Q: What does RPBE + dilute-defect thermodynamics give for WAl5 [P6322] (W-rich by 0.2 at.%) (remark: the same calculation in r2SCAN missed its lab check on diffusion in compounds; a lower path may exist)?
A: The total effective activation energy Q for diffusion perpendicular to the c axis by the W antisite/vacancy defect pair at 300 °C, sum of formation and migration terms is 2.55 eV and the in-plane (⟂ c) effective diffusion activation energy at 300 °C, divacancy mechanism, including formation and migration terms is 7.43 eV.